Computed values

When CsCl-type RuAl is calculated with DFT (PBEsol), the density of states within about 0.2 eV of the Fermi energy is 0.789 states/eV per atom, the average v<sub>F</sub> is 5.598 10⁵ m/s, the ħω_p (directional average) is 7.845 eV and the direction-averaged ρλ is 5.556 10⁻¹⁶ Ω m².